Computed values

According to r2SCAN, monoclinic Cs4MgIBr5 in Cc, monoclinic has a magnetic moment per atom of 0.00 μB per atom.